{"compound": "an O vacancy with added N near the interface of amorphous SiO2 on amorphous InGaZnO4", "system": "0.3 Å into the amorphous SiO2 from interface 1", "method": "TASK", "remark": "one site in one model; a metastable level in HSE06; the passivant doesn't stay bonded at the defect; the defect moves or rebonds away from this site; a nearby site is lower; a lower state of another sort isn't counted; includes a wider rearrangement of the stack; an unsure charge correction; its depth differs with its charge; the same calculation in HSE06 missed its lab check", "ε(+5/+4) − E_VBM, a-InGaZnO4 [eV]": 1.46}